Simulation summary

- HfSnS$_{4}$ (space group P$\bar{3}$m1, No. 164), +1.6% [11$\bar{2}$0] uniaxial strain, lateral dimensions fixed: r2SCAN+D3(BJ) average nearest-neighbor distance ⟨d$_{NN}$⟩ 2.548 Å, smallest first-neighbour distance of sulfur 2.537 Å, distance from S to its farthest first-shell neighbor 2.578 Å
- Ge$_{2}$Bi$_{2}$SeTe$_{4}$ (space group Cm, No. 8), +3% biaxial (001) strain at constant perpendicular cell length: DFT-PBEsol average nearest-neighbor distance ⟨d$_{NN}$⟩ 2.816 Å, smallest first-neighbour distance of selenium 2.805 Å, distance from Se to its farthest first-shell neighbor 3.119 Å
- K$_{2}$AuAs (space group Cmcm, No. 63), +2% biaxial (001) strain at constant perpendicular cell length: DFT-PBEsol average nearest-neighbor distance ⟨d$_{NN}$⟩ 2.954 Å, smallest first-neighbour distance of gold 2.500 Å, distance from Au to its farthest first-shell neighbor 2.500 Å
- orthorhombic Ca2Si (space group Pnma), +1.8% shear strain between [100] and [010]: DFT-PBEsol average nearest-neighbor distance ⟨d$_{NN}$⟩ 2.993 Å, smallest first-neighbour distance of calcium 2.947 Å, distance from Ca to its farthest first-shell neighbor 3.235 Å
- RbLuSe$_{2}$ (space group R$\bar{3}$m, No. 166), under +4.5% shear between [11$\bar{2}$0] and [1$\bar{1}$00]: DFT-PBE average nearest-neighbor distance ⟨d$_{NN}$⟩ 2.964 Å, smallest first-neighbour distance of lutetium 2.819 Å, distance from Lu to its farthest first-shell neighbor 2.883 Å
- TiTaNb$_{2}$N$_{4}$ (space group P3m1, No. 156), +3% biaxial (0001) strain at constant perpendicular cell length: DFT-r2SCAN average nearest-neighbor distance ⟨d$_{NN}$⟩ 2.217 Å, smallest first-neighbour distance of nitrogen 2.197 Å, distance from N to its farthest first-shell neighbor 2.257 Å
- TiV$_{3}$Co$_{4}$Si$_{4}$ (space group Pm, No. 6), +1.6% [100] uniaxial strain, lateral dimensions fixed: DFT-PBEsol average nearest-neighbor distance ⟨d$_{NN}$⟩ 2.330 Å, smallest first-neighbour distance of silicon 2.224 Å, distance from Si to its farthest first-shell neighbor 2.592 Å
- ordered CdS$_{0.125}$Se$_{0.875}$ (space group Pm, No. 6), under +3% shear between [100] and [010]: DFT (LDA) average nearest-neighbor distance ⟨d$_{NN}$⟩ 2.580 Å, smallest first-neighbour distance of cadmium 2.511 Å, distance from Cd to its farthest first-shell neighbor 2.620 Å
- InAlNAs (space group P3m1), on the lattice of InGaNAs: DFT-PBE average nearest-neighbor distance ⟨d$_{NN}$⟩ 2.127 Å, first-shell ⟨d⟩ at the Al site 1.892 Å
- RuNiZnSn (space group P4mm, No. 99), in the FeNiZnSn lattice: DFT-PBE average nearest-neighbor distance ⟨d$_{NN}$⟩ 2.629 Å, mean Ru-site bond distance (CN = 13) 2.817 Å
- ordered In$_{2}$S$_{1.5}$Te$_{1.5}$ (space group C2/m, No. 12), in the Sb$_{4}$S$_{3}$Te$_{3}$ lattice: r2SCAN+D3(BJ) average nearest-neighbor distance ⟨d$_{NN}$⟩ 2.689 Å, first-shell ⟨d⟩ at the In site 2.774 Å
- ordered Ba$_{0.5}$Ca$_{0.5}$Sb$_{2}$ (space group Pm, No. 6), +1.6% biaxial (001) strain at constant perpendicular cell length: DFT-PBE average nearest-neighbor distance ⟨d$_{NN}$⟩ 3.135 Å, smallest first-neighbour distance of calcium 3.339 Å, distance from Ca to its farthest first-shell neighbor 3.686 Å
- PtSi$_{5}$C$_{5}$Sn (space group P3m1, No. 156), +2.4% [1$\bar{1}$00] uniaxial strain, lateral dimensions fixed: DFT-PBEsol average nearest-neighbor distance ⟨d$_{NN}$⟩ 1.940 Å, smallest first-neighbour distance of carbon 1.848 Å, distance from C to its farthest first-shell neighbor 2.180 Å
- YScAlN$_{3}$ (space group Imm2, No. 44), in the YScGaN$_{3}$ lattice: DFT-PBEsol average nearest-neighbor distance ⟨d$_{NN}$⟩ 2.178 Å, mean Al-site bond distance (CN = 6) 2.213 Å
- Ga2AlP3 (space group P3m1), +2% biaxial strain in the (0001) plane, other dimensions held: DFT-PBEsol average nearest-neighbor distance ⟨d$_{NN}$⟩ 2.377 Å, smallest first-neighbour distance of phosphorus 2.370 Å, distance from P to its farthest first-shell neighbor 2.396 Å
- Ni$_{9}$Sn$_{2}$Sb (space group I4/mmm, No. 139), +3% [100] uniaxial strain, lateral dimensions fixed: DFT-PBE average nearest-neighbor distance ⟨d$_{NN}$⟩ 2.612 Å, smallest first-neighbour distance of tin 2.628 Å, distance from Sn to its farthest first-shell neighbor 2.725 Å
- Cu$_{2}$GaAlTe$_{4}$ (space group I$\bar{4}$, No. 82), +1% biaxial (001) strain at constant perpendicular cell length: DFT-PBEsol average nearest-neighbor distance ⟨d$_{NN}$⟩ 2.588 Å, smallest first-neighbour distance of tellurium 2.565 Å, distance from Te to its farthest first-shell neighbor 2.660 Å
- In$_{6}$PNAs$_{2}$Sb$_{2}$ (space group Cm, No. 8), under +3.6% shear between [100] and [010]: DFT-r2SCAN average nearest-neighbor distance ⟨d$_{NN}$⟩ 2.499 Å, smallest first-neighbour distance of nitrogen 2.197 Å, distance from N to its farthest first-shell neighbor 2.407 Å
- TiVO$_{4}$ (space group I$\bar{4}$m2, No. 119), +1% [001] uniaxial strain, lateral dimensions fixed: DFT-PBE average nearest-neighbor distance ⟨d$_{NN}$⟩ 1.932 Å, smallest first-neighbour distance of vanadium 1.924 Å, distance from V to its farthest first-shell neighbor 1.959 Å
- GaAlO$_{3}$ (space group R3c, No. 161), +1.5% biaxial (10$\bar{1}$0) strain at constant perpendicular cell length: DFT-PBEsol average nearest-neighbor distance ⟨d$_{NN}$⟩ 1.902 Å, smallest first-neighbour distance of aluminum 1.891 Å, distance from Al to its farthest first-shell neighbor 1.999 Å
- Mg2Zn2TeSe3 (space group Fmm2), +1.5% biaxial strain in the (001) plane, other dimensions held: DFT-PBE average nearest-neighbor distance ⟨d$_{NN}$⟩ 2.574 Å, smallest first-neighbour distance of zinc 2.525 Å, distance from Zn to its farthest first-shell neighbor 2.680 Å
- beta-Si3N4 (space group P63/m), +3% uniaxial strain along [0001], other dimensions held: DFT-PBEsol average nearest-neighbor distance ⟨d$_{NN}$⟩ 1.745 Å, smallest first-neighbour distance of silicon 1.741 Å, distance from Si to its farthest first-shell neighbor 1.767 Å
- In2Al4AsPSb4 (space group P3m1), +3.38% shear strain between [1-100] and [11-20]: DFT-PBE average nearest-neighbor distance ⟨d$_{NN}$⟩ 2.608 Å, smallest first-neighbour distance of arsenic 2.580 Å, distance from As to its farthest first-shell neighbor 2.675 Å
- antiperovskite Cr$_{3}$GaN (space group Pm$\bar{3}$m, No. 221), +3% [111] uniaxial strain, lateral dimensions fixed: DFT-PBE average nearest-neighbor distance ⟨d$_{NN}$⟩ 2.085 Å, smallest first-neighbour distance of chromium 1.930 Å, distance from Cr to its farthest first-shell neighbor 1.930 Å
- LiAlW2O8 (space group P2), -2.25% biaxial strain in the (100) plane, other dimensions held: DFT-PBE average nearest-neighbor distance ⟨d$_{NN}$⟩ 1.859 Å, smallest first-neighbour distance of oxygen 1.807 Å, distance from O to its farthest first-shell neighbor 2.050 Å
- VGeO$_{4}$ (space group Cmmm, No. 65), in the MnGeO$_{4}$ lattice: DFT-PBE average nearest-neighbor distance ⟨d$_{NN}$⟩ 1.906 Å, mean V-site bond distance (CN = 6) 1.922 Å
- LaSnAlTiO6 (space group F-43m), +1% uniaxial strain along [111]: DFT-PBE (remark: doubtful: the cell's symmetry or starting geometry may have kept it from a lower structure) average nearest-neighbor distance ⟨d$_{NN}$⟩ 2.085 Å, smallest first-neighbour distance of aluminum 1.917 Å, distance from Al to its farthest first-shell neighbor 1.918 Å, average Poisson strain -0.239 %
- ordered HgSe$_{0.4}$Te$_{0.6}$ (space group R3m, No. 160), +3% biaxial (001) strain at constant perpendicular cell length: DFT-PBE average nearest-neighbor distance ⟨d$_{NN}$⟩ 2.821 Å, smallest first-neighbour distance of tellurium 2.893 Å, distance from Te to its farthest first-shell neighbor 2.913 Å
- ordered Hg$_{0.5}$Cd$_{0.5}$Se (space group P6$_{3}$mc, No. 186), in the HgZnSe$_{2}$ lattice: DFT-PBEsol average nearest-neighbor distance ⟨d$_{NN}$⟩ 2.547 Å, mean Cd-site bond distance (CN = 4) 2.543 Å
- Sr$_{2}$CuO$_{2}$Br$_{2}$ (space group I4/mmm, No. 139), +2.4% biaxial (100) strain at constant perpendicular cell length: PBE+D3(BJ) average nearest-neighbor distance ⟨d$_{NN}$⟩ 2.489 Å, smallest first-neighbour distance of strontium 2.612 Å, distance from Sr to its farthest first-shell neighbor 2.649 Å
- tetranickel nitride (Ni$_{4}$N) (space group P$\bar{4}$3m, No. 215), +2% biaxial (001) strain at constant perpendicular cell length: DFT-PBEsol average nearest-neighbor distance ⟨d$_{NN}$⟩ 1.749 Å, smallest first-neighbour distance of nitrogen 1.749 Å, distance from N to its farthest first-shell neighbor 1.749 Å
- PtCu$_{3}$ (space group C2/m, No. 12), under +2.25% shear between [100] and [010]: DFT-PBEsol average nearest-neighbor distance ⟨d$_{NN}$⟩ 2.527 Å, smallest first-neighbour distance of platinum 2.571 Å, distance from Pt to its farthest first-shell neighbor 2.719 Å